Computed values

HISS run on monoclinic IGZO (InGaZnO₄) [P2/m], W on the In site (W_In), ordered-cation cell, In site, coordination number 6 (O), d_avg = 2.19 Å, M = 0 μB (q = +3), M = 1 μB (q = +2) (remark: such barriers missed their lab check, and real ones can be far lower) finished: classical e⁻ capture barrier (CCD curve crossing, q_initial = +3) = 0.03 eV, activation barrier for capture of an electron at charge +3, Marcus model = 0.03 eV, classical hole-capture energy barrier from the crossing of the configuration-coordinate curves, initial charge +2 = 0.61 eV, Marcus barrier for valence-band hole capture by the +2 charge state = 0.26 eV
r2SCAN+rVV10 run on α-quartz SiO2(0001) with 9.7 F per nm², etch step (*O)2SiF2 + FNO(g) → (*O)SiF3 + *ONO (FNO breaking the Si-O back bond), 1.44 nm² cell finished: vibrational zero-point correction to ΔE‡ with respect to the pre-reaction adsorption complex = 0.02 eV, zero-point vibrational energy (ZPVE) contribution to the transition state energy relative to isolated reactants = 0.05 eV, change in zero-point energy upon adsorption, before reaction = 0.02 eV, zero-point term in the energy of reaction, referenced to the separated reactants = 0.05 eV